| Formula | Symmetry | Method | Volume-normalised absorption cross-section of a small spherical particle in water over 400–700 nm [μm²/μm³] | Volume-normalised absorption cross-section of a small spherical particle in water over 700–1350 nm [μm²/μm³] |
|---|---|---|---|---|
| Nb2IrTe6 | C2/m | r2SCAN+rVV10 | 12 | 8.6 |
| Sn2TaS2 | P63/mmc | r2SCAN+rVV10 | 17 | 3.4 |
| SrMg2InGa | I4mm | r²SCAN | 19 | 6.2 |
| Y3Au3Ga8 | C2/m | r²SCAN | 12 | 4.2 |
| Pd5Bi2 | Cccm | r²SCAN | 16 | 4.2 |
| PtAsSe4 | C2/m | r2SCAN+rVV10 | 8.4 | 3.7 |
| CaSbTe2 | P4/mmm | r2SCAN+rVV10 | 49 | 4.8 |
| Mg3Au4Sn | Im-3m | r²SCAN | 8.6 | 1.5 |
| SrAu2In2 | Pnma | r²SCAN | 25 | 4.1 |
| NbPd9Cu2 | P4/mmm | r²SCAN | 13 | 3.5 |
| LaSc2Ga6 | P6/mmm | r²SCAN | 14 | 4.9 |
| HfMn2Ge2 | I4/mmm | r²SCAN | 16 | 6.0 |